Calculated properties

4H-SiC, complex of substitutional F on the C site and a C monovacancy (FC–VC), C(k) and C(k) sites, total magnetization 1 μ_B (q = +2) and 0 μ_B (q = +1), metastable structure at q = +1 / DFT-HSE06 (remark: from an extrapolated curve; such barriers missed their lab check, and real ones can be far lower) / classical capture barrier from the configuration-coordinate curves (electron capture at charge +2): 0.88 eV
Janus monolayer of TaOClI (NbOI2-type) with Cl facing up and I facing down, optimized after seeding polar displacements / DFT-r2SCAN (remark: not checked against measurements; it has no polar well) / lattice constant along the metal-oxygen chain axis: 3.855 Å / lattice constant along the halogen-bridged axis: 7.122 Å / thickness between its outer atomic planes: 4.26 Å / metal dimerization (long minus short metal-metal distance across the halogen bridges): 1.133 Å / electrostatic potential step (vacuum above minus below): -1.034 V
adsorbate-free diamond(001)-2×1, neutral N atom on C's site, 1.01 nm² surface cell / r2SCAN+rVV10 (remark: a carrier lies partly on the slab's underside; its electronic state is in doubt; the reference's carrier lies at the surface, so it depends on that one's depth) / mean length of the N atom's bonds to the host (in the second atomic layer): 1.54 Å / mean length of the N atom's bonds to the host (in the third atomic layer (between the dimer rows)): 1.59 Å / mean length of the N atom's bonds to the host (in the fourth atomic layer (between the dimer rows)): 1.60 Å / mean length of the N atom's bonds to the host (in the fourth atomic layer (under a dimer row)): 1.54 Å
amorphous Ga-Zn oxide (Ga:Zn = 1:5), 12 O atoms (those within 4 Å of the defect) at an O vacancy holding one H (charge +1; as H on metal; the missing O was bonded to 5 Zn; nearest metals Zn at 1.9 Å, Zn at 2.3 Å, Zn at 2.3 Å, Zn at 2.4 Å and Zn at 2.7 Å) / DFT-r2SCAN (remark: not checked against measurements; a learned potential made the glass; without the cell's charged background, about 0.2 eV higher per unit of positive charge) / mean initial-state O 1s binding-energy shift (relative to the same atoms without the defect): 0.03 eV
the reaction CH3O* → CH3* + O* on Si-terminated HfSi(210) (axes b < c < a) / harmonic transition-state theory on r2SCAN+rVV10//rev-vdW-DF2 (remark: the same calculation in rev-vdW-DF2 missed its lab check on barriers; a structure isn't fully relaxed) / log10 of the forward rate constant in s⁻¹ (200 °C): -0.2 / log10 of the forward rate constant in s⁻¹ (300 °C): 2.1 / log10 of the forward rate constant in s⁻¹ (400 °C): 3.7 / log10 of the backward rate constant in s⁻¹ (300 °C, per site at unit coverages): -6.1
selenium-doped In2O3 (Ia-3) containing 9.5×10²⁰ cm⁻³ of substitutional Se_O (2.08% of that sublattice), periodic charge-neutral doping, pristine r2SCAN lattice constants, SOC not included / TASK on r2SCAN geometries (remark: not checked against measurements) / calculated mean energy of the Se p level in the gap (above the valence band edge): 0.54 eV / calculated bottom of the Se p level in the gap (above the valence band edge): 0.21 eV / calculated top of the Se p level in the gap (above the valence band edge): 0.80 eV / filling of the Se p level in the gap: 100 % / share on Se of the Se p level in the gap: 28 %
amorphous In2O3 (a-In2O3), O atom (bonded to 4 In; 3.48 Å from the defect) at interstitial H (charge -1; as a hydroxyl; nearest metals In at 2.4 Å, In at 2.6 Å, In at 2.6 Å, In at 2.9 Å and In at 2.9 Å) / LAK on r2SCAN geometries (remark: such values missed their lab check; a learned potential made the glass; it may ionize in a larger cell; metals trap two of the electrons, and in HSE06 such forms are almost never as stable as charge +1; includes a lasting rearrangement of the glass) / quadrupole coupling C_Q of ¹⁷O: 2.32 MHz
hydroxylated β-Ga2O3(010), with 5.8 terminal OH and 5.8 bridging OH per nm², F atom (in F5W; bonded to W) of the adsorbed product of the step O-H* + WF6 → O-WF5* + HF, coverage 0.73 per nm² / r2SCAN on r2SCAN+rVV10 geometries (remark: the product may have lower forms; less sure, as electrons probably drifted into a level that the hole pulls down) / Bader charge of F (with the core hole, counting its charge): 0.05 e / adsorbate's gain of Bader electrons with the core hole (which overstates the charge transfer): 0.28
C on Si's site with added H near the interface of nitrided SiO2 on 4H-SiC(11-20), 2.3 Å into the 4H-SiC from interface 1 / HISS (remark: one site in one model; the passivant doesn't stay bonded at the defect; not checked against measurements) / passivation reaction energy (negative if exothermic) exchanging atoms with H2 molecules (Fermi level at mid-gap of 4H-SiC): -0.28 eV
pristine wurtzite ZnO(10-10), ligand transfer O* + GeF4 → O-GeF3* + F*, which hands F to a top Zn atom (originally bonded to 3 O), 1.34 nm² surface cell / rev-vdW-DF2//r2SCAN+rVV10 (remark: not checked against measurements; a higher saddle may lie on the way; the saddle covers only a later part of the step; the saddle covers only part of the step) / reverse barrier: 0.41 eV
zircon-type HfSiO4, complex of substitutional B on the Si site and substitutional N on the O site (BSi–NO), charge +3, spin 1/2, about C1 symmetry, nucleus: N with 1 O at 1.17 Å, part of the defect and with the most spin / PBEsol on HSE06 geometries / isotropic ¹⁴N hyperfine coupling a: 10.9 MHz / axial ¹⁴N hyperfine coupling b (A∥ = a + 2b): 38.6 MHz / quadrupole coupling eQVzz/h of ¹⁴N: 6.41 MHz / net spin on the atom (in its Voronoi cell): 0.672 electrons
Eu-doped monoclinic ZrO2 (P21/c) with Eu on 12.5% of cation sites and charge-compensating vacancies on 3.12% of O sites, zero external stress, random alloy modelled by one Zr28Eu4O62 SQS / DFT (LDA) (remark: not checked against measurements) / shortest edge of the pseudocubic cell: 5.144 Å / middle edge of the pseudocubic cell: 5.200 Å / longest edge of the pseudocubic cell: 5.284 Å
monoclinic HfO2 (space group P21/c), F on O's site next to Lu on Hf's site, charge -1, spin 1/2, on the O site with 3 Hf at a mean 2.08 Å, about C1 symmetry, nucleus: Hf with 7 O at 2.04 to 2.24 Å, 3.53 Å from the atom with the most spin / DFT-HSE06 (remark: hardly checked against measurements for such a metal; the orbital term is left out, and may be large; the isotropic part lacks core polarization) / principal ¹⁷⁷Hf hyperfine value (smallest in size): 11.6 MHz / principal ¹⁷⁷Hf hyperfine value (middle in size): 12.5 MHz / principal ¹⁷⁷Hf hyperfine value (largest in size): 12.8 MHz
Cl on O's site in amorphous In-Zn oxide (In:Zn = 1:1), mean over sites / HSE06 (relaxed in HSE06) + transition-state theory with r2SCAN prefactors (remark: a learned potential made the glass; not checked against measurements; a lower hop is often missed; one hop doesn't show how mobile it is) / log10 of the lowest-barrier hop's rate per second (charge +1, Cl moves to another place, at 100 °C): -15.2 / log10 of the lowest-barrier hop's rate per second (charge +1, Cl moves to another place, at 250 °C): -7.1 / log10 of the lowest-barrier hop's rate per second (charge +1, Cl moves to another place, at 400 °C): -2.6
bare Ir(111) surface, band of the bend of CH bonded to two C and Pt (mixed with the bend of CH bonded to two C and Ir; C-C stretch of CH bonded to two C and Pt; the 2nd highest in wavenumber of 4 such; one mode per cell) at the reacting site after the step Pt(MeCp)Me3 → Pt(MeCp)Me2* + Me*, cell area 1.0 nm² / r2SCAN+rVV10 (remark: other bonds also changed, which the equation doesn't show; the product may have lower forms) / share of the named motion in the band: 54 %
gas-phase dissociative ionization e⁻ + ZrH(vinyl)3 → Zr(vinyl)3 + H⁺ + 2 e⁻ / r2SCAN-D4//ωB97X-D3(BJ) (remark: not checked against measurements) / thermochemical threshold energy at 0 K: 16.49 eV
otherwise clean Si(001)-2×1, strained by −1.5% in its plane, reaction SiH3* → SiH2* + H* (decomposition of an adsorbed fragment; the group's H moves to a surface Si atom that is three or more bonds from its site, and its Si atom bonds to a surface Si atom that is two bonds from its site) at the two atoms of one dimer (Si-SiH3 and Si-H), 2.29 nm² cell / r2SCAN+rVV10 (remark: a bare dimer is flat rather than buckled in some state) / zero-point correction to the reaction energy: 0.02 eV
surface reaction C5H5* → cyclo[CCHCHCHCH]* + H* on NiAl(100) (Al termination) / rev-vdW-DF2 (remark: not checked against measurements) / reaction energy (each species adsorbed separately): 0.23 eV
bare Cu2O(111), reaction Cu* + BBr3(g) → [1 B in Cu's place, with 2 Br adsorbed]* + CuBr(g) at a top Cu atom (originally bonded to 1 O), 1.24 nm² cell / HSE06-D3(BJ)//r2SCAN+rVV10 (remark: not checked against measurements; another spin state is close in energy; its electronic state is in doubt) / reaction energy of the conversion: -2.61 eV
step AlH3I* + ZrI3* → ZrHI3* + AlH2I* on ZrAl3(110) (D0_23 structure, Al-terminated) / optB88-vdW//rev-vdW-DF2 (remark: the same calculation in rev-vdW-DF2 missed its lab check) / activation barrier from the separately adsorbed reactants: 0.20 eV
reaction Rh(EtCp)(cod)* → Rh(cyclo[CH2CH2CHCHCH2CHCHCH])(EtCp)* + H* on Rh(111) precovered with 5.7 CO per nm², 1.57 nm² cell, cod: 1,5-cyclooctadiene / harmonic transition-state theory on optB88-vdW//rev-vdW-DF2 (remark: the same calculation in rev-vdW-DF2 missed its lab check on clean surfaces' barriers; the barrier may be too high, as the path starts above the reactants' lowest state; any barrier to entering the layer is left out; may be too fast, as any rise to the separated fragments isn't counted) / log10 of the reaction probability per collision from the gas (300 °C, if the layer doesn't block it): 0.0
clean TaC(100) slab, etch step ClF3(g) → Cl (on 1 Ta) + 3 F (each on 1 Ta) (ClF3 breaking its Cl-F bond), 1.29 nm² surface cell / rev-vdW-DF2//r2SCAN+rVV10 (remark: not checked against measurements) / reaction energy (from the separated reactants to the product): -12.60 eV
atomic O on the Sc-terminated ScSi(010) surface, axes c < a < b, the most weakly bound atom of an adsorbed layer of 5.2 O atoms/nm² (3 per cell), with the others left on the surface, most stable site / rev-vdW-DF2 / vibrational frequency of O in the fixed host (lowest of three modes): 187 cm⁻¹ / vibrational frequency of O in the fixed host (middle of three modes): 489 cm⁻¹ / vibrational frequency of O in the fixed host (highest of three modes): 506 cm⁻¹
amorphous oxide of In and Zn in the atomic ratio 1:5, O atom (bonded to 2 In and 2 Zn; 3.70 Å from the defect) at an O vacancy (charge +2; the missing O was bonded to 2 In and 2 Zn; nearest metals Zn at 2.3 Å, Zn at 2.4 Å, In at 2.4 Å, In at 2.7 Å and Zn at 2.9 Å) / DFT-r2SCAN (remark: such values missed their lab check; a learned potential made the glass) / quadrupole coupling C_Q of ¹⁷O: 2.45 MHz / field-gradient asymmetry η: 0.68